Computed values

crystal	symmetry	system	method	remark	result
Heusler TiRu2Al	Fm-3m, #225	-	GW (G0W0 from PBEsol)	-	calculated band gap Eg 0.00 eV
Sc2Y2GaN5	R-3m	on the lattice of Sc2In2GaN5	DFT-PBEsol	-	stiffness matrix element C33 436.2 GPa; stiffness matrix element C44 138.9 GPa; Poisson's ratio (Hill) 0.270; longitudinal wave speed cL in a polycrystal 8.398 km s⁻¹; shear sound speed (polycrystalline) 4.715 km s⁻¹; Debye temperature ΘD from the average sound velocity 695.1 K
WMoRuNi	Pmm2, #25	-	DFT-PBEsol	-	cell volume per atom 13.7 A^3/atom
Ni4AuIn	C2/m	at 5 GPa	BEEF-vdW	-	cell volume per atom 13.4 A^3/atom
PbZn4Te5	R-3m, #166	under 4 GPa	DFT-r2SCAN	-	density of electronic states g(E) within roughly 0.2 eV on either side of the Fermi level 0.218 states/eV per atom
stibnite Sb2S3	Pnma	-	r2SCAN+D3(BJ)	-	median of the energy distribution of optical transitions 3.422 eV
SrGe2I6	C2/m	+2% biaxial strain in the (001) plane	r2SCAN+rVV10	-	calculated minimum vertical band gap 2.580 eV
Nb2WSi3C6	P3m1, #156	-	PET-OMat-S (machine-learned potential)	-	cell volume per atom 12.2 A^3/atom
CsZnBiBr6	P-31c, #163	-	DFT-PBEsol	-	cell volume per atom 38.7 A^3/atom
OsRuRh8	P2/m, #10	-	DFT (LDA)	-	density of electronic states g(E) within roughly 0.2 eV on either side of the Fermi level 1.171 states/eV per atom
tetragonal yttrium dicarbide	I4/mmm, #139	uniaxial ε_[110] = +2%, ε⊥ = 0	DFT-HSE06	-	density of electronic states g(E) within roughly 0.2 eV on either side of the Fermi level 0.220 states/eV per atom; mean carrier speed at the Fermi energy 10.50 10⁵ m/s; strain energy per atom 3.622 meV per atom; stress along the uniaxial loading direction (positive for tension) 4.014 GPa
Sn3SeTe5	P3m1, #156	-	HSE06+D3(BJ)	doubtful: it includes the strain energy of another functional's geometry	formation energy per atom -0.14 eV per atom